Calculated properties

Compound	Space group	Method	Result
ordered ZnTe0.25Se0.75	R3m, #160	at 0 K, r2SCAN+rVV10	largest linear electro-optic coefficient at constant strain 3.07 pm/V; max. n³r^S 54.6 pm/V; maximum clamped electro-optic figure of merit n³r/ε (ε along the field) 5.66 pm/V
GaAl3N4	Pm	at 0 K, r2SCAN	largest linear electro-optic coefficient at constant strain 1.78 pm/V; largest clamped electro-optic figure of merit n³r/ε with ε along the field 1.87 pm/V; clamped Pockels figure of merit n³r maximised over direction 17.5 pm/V
K2NdP5O15	Cc	at 0 K, r2SCAN	largest linear electro-optic coefficient at constant strain 0.72 pm/V; largest clamped electro-optic figure of merit n³r/ε with ε along the field 0.40 pm/V; clamped Pockels figure of merit n³r maximised over direction 2.91 pm/V
Ag2O3	Fdd2	at 0 K, r2SCAN	largest linear electro-optic coefficient at constant strain 4.25 pm/V; maximum clamped electro-optic figure of merit n³r/ε (ε along the field) 11.31 pm/V; max. n³r^S 112.3 pm/V